Simulation summary

compound & case & method & remark & result \\
\hline
a shorted capacitor of wurtzite Al0.67Sc0.33N (0001) on Mo(110) and under Al(111) & 8 cation planes thick, ordered alloy with zigzag chains of the rarer cation, bcc Mo and fcc Al strained to fit the film, abrupt single-domain model, polarized toward the top interface, planes counted from the interface that the polarization points away from & r2SCAN+rVV10 & not checked against measurements & out-of-plane polar cation–anion displacement in cation layer 7 0.50 Å; out-of-plane polar cation–anion displacement in cation layer 8 0.54 Å \\
shorted capacitor of wurtzite Al0.67Sc0.33N (0001) on Mo(110) and under Ti-ended TiN(111) & 8 cation planes thick, ordered alloy with zigzag chains of the rarer cation, bcc Mo and rock-salt TiN strained to fit the film, abrupt single-domain model, polarized away from the top interface, planes counted from the interface that the polarization points away from & r2SCAN+rVV10 & not checked against measurements; the top electrode is strained by up to 5.6% & out-of-plane polar cation–anion displacement in cation layer 7 0.53 Å; out-of-plane polar cation–anion displacement in cation layer 8 0.56 Å \\
short-circuited ZrN(111)/wz-Ga$_{0.67}$Sc$_{0.33}$N(0001)/ZrN(111) heterostructure with each electrode terminated by its Zr plane & 8 cation planes thick, ordered alloy with zigzag chains of the rarer cation, rock-salt ZrN strained to fit the film, single domain, planes counted from the interface that the polarization points away from & r2SCAN+rVV10 & not checked against measurements; an interface reacted & out-of-plane polar cation–anion displacement in cation layer 7 0.65 Å; out-of-plane polar cation–anion displacement in cation layer 8 -1.95 Å \\
short-circuited capacitor of tetragonal P4mm PbZr$_{0.5}$Ti$_{0.5}$O$_{3}$(001) with Ni-terminated NiAl(001) electrodes & 16 cation planes thick, ending in (Zr,Ti)O2 below and PbO above, ordered alloy, CsCl-type NiAl strained to fit the film, abrupt single-domain model, polarized toward the top interface, planes counted from the interface that the polarization points away from & r2SCAN+rVV10 & not checked against measurements & out-of-plane polar cation–anion displacement in cation layer 7 0.34 Å; out-of-plane polar cation–anion displacement in cation layer 8 0.45 Å; out-of-plane polar cation–anion displacement in cation layer 9 0.34 Å; out-of-plane polar cation–anion displacement in cation layer 10 0.45 Å; out-of-plane polar cation–anion displacement in cation layer 11 0.34 Å; out-of-plane polar cation–anion displacement in cation layer 12 0.45 Å \\
a shorted capacitor of wurtzite ZnO (0001) between Ti-ended TiN(111) electrodes & 8 cation planes thick, rock-salt TiN strained to fit the film, single domain, planes counted from the interface that the polarization points away from & r2SCAN+rVV10 & not checked against measurements; an interface reacted & out-of-plane polar cation–anion displacement in cation layer 7 0.61 Å; out-of-plane polar cation–anion displacement in cation layer 8 -0.41 Å \\